Simulation summary

Compound, Symmetry, Case, Functional, Result, expt.
Sc5AlN6, C2/m, -, PET-OMat-S (machine-learned potential), formation energy from the elements -1.80 eV/atom, -
CuS, P42/mmc, -0.8% uniaxial strain along [100], PBEsol, c-axis length 5.950 angstrom; density ρ 4.581 g cm⁻³; avg. NN distance rNN 2.262 angstrom; minimum first-shell coordination distance d_min of S 2.260 angstrom; maximum first-shell S–neighbour separation r_max 2.268 angstrom, unstrained CuS (P63/mmc): density 4.76 g/cm³